Calculated properties

Formula	System	Theory	Remark	Result
the reaction CCHCHC(C)CHC* → CCHCHCCHC* + C* on Ir(111)	-	RPBE//rev-vdW-DF2	not checked against measurements	ΔE of reaction with adsorbates at infinite separation 0.05 eV
amorphous SiO2 with 4.1 OH per nm²	reaction [CH3O3S]* + MoCl5 → Cl* + [CH3O3S]MoCl4 at a full inhibitor layer of methanesulfonic acid (bound by MeSO3H + OH* → CH3SO3* + H2O; 3.4 per nm²), less one molecule per cell,, 1.45 nm² cell	optB88-vdW//r²SCAN+rVV10	not checked against measurements; one patch of a glass that a learned potential made; the slab has a lower form	reaction energy with the products still adsorbed, referenced to the separated reactants -0.38 eV; reaction energy including product desorption, relative to the separated reactants 0.39 eV
Si(001)-(2×1):H surface, apart from the reacting sites	reaction SiH3* + H* → SiH2* + H2(g) (elimination from an adsorbed fragment; the group's H leaves with the other site's H) at the two atoms of one dimer (Si-SiH3 and Si-H), 2.36 nm² cell	ωB97M-V//r²SCAN+rVV10	not checked against measurements; the path's product lies well above the lowest	ΔE to the non-interacting products (reaction energy) 3.05 eV; reaction energy with products still adsorbed 3.03 eV; desorption energy of the gaseous product 0.03 eV
amorphous SiBCN with 8 at.% H (Si28B24N54C8H10 model)	reaction Si-N + H2 → Si-H + H-N of one molecule with one Si-N bond, at one 1.97 Å bond picked for a low transition state, with the attacked Si bonded to 4 N, and the leaving N to 1 B and 3 Si at angles of 82°, 106° and 126° to the bond	PBE0-D3(BJ) on r²SCAN+rVV10 geometries	the same calculation in r2SCAN+rVV10 missed its lab check on reaction energies; the glass is a bond-switching model; this glass's gap and easiest reactions may be those of defects	reaction energy ΔE referenced to the isolated molecule and the bare glass, negative if favorable -0.25 eV
CH3C(O)NCH* dissociation to CH3C(O)NC* + H* at the (10-15) surface of ruthenium	-	r²SCAN+rVV10//rev-vdW-DF2	not checked against measurements	ΔE of reaction with adsorbates at infinite separation -0.60 eV
otherwise bare GaN(10-10)	reaction Al(CH3)2* → AlCH3* + CH3* (decomposition of an adsorbed fragment; the group's CH3 moves to a surface Ga atom that is three or more bonds from its site, and its Al atom bonds to a surface N atom that is two bonds from its site) at two bonded surface atoms (Ga-H and N-Al(CH3)2), 1.32 nm² cell	RPBE//r²SCAN+rVV10	not checked against measurements	reaction energy ΔE -0.49 eV
scission of surface-bound MoO(C6H6) into surface-bound MoO and C6H6 on Mo(111)	-	r²SCAN+rVV10//rev-vdW-DF2	this method puts whole depositions too far uphill	ΔE of reaction with adsorbates at infinite separation 0.25 eV
Ti(NH)I* dissociation into TiI* and NH* on the N/Ti-terminated TiN(100) surface	-	rev-vdW-DF2	this method puts whole depositions too far uphill	ΔE of reaction with adsorbates at infinite separation 2.45 eV
AlN(0001) surface with hydrogen adatoms	reaction GaCH3(g) + H* → GaH(CH3)* (insertion in a surface bond) at a surface Al atom, H on three top atoms in four, 1.00 nm² cell	RPBE//r²SCAN+rVV10	not checked against measurements; other bonds change too	reaction energy relative to the separated reactants -1.78 eV
non-crystalline HfO2 with 6.7 surface OH groups per square nanometer	reaction O-H* + HfCp(NMe2)3 → O-Hf(C5H5)(NMe2)2* + HNMe2 (HfCp(NMe2)3 = (cyclopentadienyl)tris(dimethylamido)hafnium) at a full inhibitor layer of hexafluoroacetylacetone (enol) (bound by Hhfac + OH* → C5HO2F6* + H2O; 2.5 per nm²), less one molecule per cell,, 1.19 nm² cell	r²SCAN+rVV10	not checked against measurements; one patch of a glass that a learned potential made; the reference layer relaxed to a lower form	reaction energy with the products still adsorbed, referenced to the separated reactants -1.20 eV; reaction energy including product desorption, relative to the separated reactants -0.32 eV
reaction Ta((CH3)3CN)(N(CH3)2)2(NH3)* → Ta((CH3)3CN)(HN(CH3)2)(N(CH3)2)(NH2)* on N-terminated ε-TaN(10-11)	-	RPBE//rev-vdW-DF2	this method puts whole depositions too far uphill	ΔE of reaction with adsorbates at infinite separation -0.06 eV
reaction Al(N(CH3)2)2(EtCp)* → Al(N(CH3)2)(EtCp)* + N(CH3)2* on Al-terminated RuAl(100)	-	RPBE//rev-vdW-DF2	this method puts whole depositions too far uphill	ΔE of reaction with adsorbates at infinite separation 0.08 eV
surface reaction SiHN(C(CH3)(NCH3))(CH3)(ads) → Me-amd(ads) + SiH(ads) on Rh(111)	Me-amd: N,N'-dimethylacetamidinate	optB88-vdW//rev-vdW-DF2	not checked against measurements	ΔE of reaction with adsorbates at infinite separation -0.10 eV
amorphous Al2O3 with 7.2 OH per nm²	reaction SiMe3(NMe2) → SiMe3* + NMe2* (SiMe3(NMe2) = (dimethylamino)trimethylsilane), 1.11 nm² cell	optB88-vdW//r²SCAN+rVV10	not checked against measurements; one patch of a glass that a learned potential made; the slab has a lower form	reaction energy with the products still adsorbed, referenced to the separated reactants -0.19 eV
amorphous Si3N4 surface with 4.3 NH2 nm⁻² and 4.3 NH nm⁻²	reaction Ru(C6H6)(chd) → Ru(C6H6)* + chd (Ru(C6H6)(chd) = (benzene)(1,3-cyclohexadiene)ruthenium), 1.16 nm² cell	r²SCAN+rVV10	not checked against measurements; its edge-sharing tetrahedra may be unusually reactive; one patch of a glass that a learned potential made; the slab has a lower form	reaction energy including product desorption, relative to the separated reactants 1.78 eV
cyclo[C(CH2CH3)(SiH)CHCHCHCH]* dissociation to (EtCp)* and SiH* over Ru/Si-terminated RuSi(110) in the CsCl structure	-	optB88-vdW//rev-vdW-DF2	not checked against measurements	ΔE of reaction with adsorbates at infinite separation 0.26 eV
the reaction SiBr3CH3* → SiBr2CH3* + Br* on Si-terminated Mo3Si(110)	-	r²SCAN+rVV10//rev-vdW-DF2	not checked against measurements; an adsorbed state has a lower form, perhaps behind a barrier	ΔE of reaction with adsorbates at infinite separation -1.17 eV
reaction Ti(CH3CH(CH3)O)4* → Ti(CH3CH(CH3)O)3* + CH3CH(CH3)O* on Al-terminated γ-TiAl(110)	-	optB88-vdW//rev-vdW-DF2	this method puts whole depositions too far uphill	ΔE of reaction with adsorbates at infinite separation 0.29 eV
the reaction cyclo[CH(SiH2)CHCHCHCH]* → (Cp)* + SiH2* on Si-terminated CoSi2(111)	-	rev-vdW-DF2	not checked against measurements	ΔE of reaction with adsorbates at infinite separation -0.15 eV
W (110), bare	reaction Hf(NMe2)4 → C8H23HfN4* + H* (by C-H scission; Hf(NMe2)4 = tetrakis(dimethylamido)hafnium) at a full inhibitor layer of isopropanol (bound by iPrOH → C3H7O* + ½ H2; 4.0 per nm²), 1.48 nm² cell	optB88-vdW//r²SCAN+rVV10	not checked against measurements; other bonds change too	reaction energy with the products still adsorbed, referenced to the separated reactants -0.47 eV
CCHCHCHCC* → CHCHCHCC* + C* on the Mo/N-terminated β-Mo2N(001) surface	-	optB88-vdW//rev-vdW-DF2	not checked against measurements	ΔE of reaction with adsorbates at infinite separation -0.61 eV
splitting of surface-bound Zn(C2H5)(acac) into Zn(C2H5)* and acac* at Cu(111)	acac: acetylacetonate	optB88-vdW//rev-vdW-DF2	this method puts whole depositions too far uphill	ΔE of reaction with adsorbates at infinite separation 0.32 eV
surface step Al(C2H5)3* + CoCl2* → Al(C2H5)3Cl* + CoCl* on the Al/Co-terminated (110) face of CoAl	-	rev-vdW-DF2	this method puts whole depositions too far uphill; the program warned about an electronic state	ΔE of reaction with adsorbates at infinite separation -0.14 eV
elementary step COH* → OH* + C* on CoSi(100) with mixed Co/Si termination	-	optB88-vdW//rev-vdW-DF2	not checked against measurements; the surface itself rearranges	ΔE of reaction with adsorbates at infinite separation -0.51 eV